Q: What does phonons alone in r2SCAN, at 300 K give for Ag3Ga (space group P-6m2)?
A: The electron mean free path λ at 300 K (r2SCAN) is 19.5 nm.